First-principles data

crystal & symmetry & case & theory & remark & lattice thermal conductivity at room temperature with defect scattering from the mass difference only [W/mK] \\
\hline
β-silicon nitride & P63/m & oxygen substituting for nitrogen, isotropic average, 1 × 10²⁰ cm⁻³ defects of charge -1 at the N(2c) site on the C_3 axis, excluding scattering by free carriers & PBEsol (partly with r2SCAN force constants) + T-matrix and Boltzmann transport & the same calculation in r2SCAN missed its lab check on dopants that give free carriers; this method makes the pure crystal's conductivity far too high & 162 \\